DFT results

Calculations on amorphous Al₀.₅Ba₀.₂₄Si₀.₁₈La₀.₀₈O₁.₀₃N₀.₂₉ with r²SCAN+rVV10 (remark: a learned potential made the glass; this method failed its lab check; its conductivities tend to be low) yield a Allen-Feldman thermal conductivity (600 K) of 0.822 W/(m K).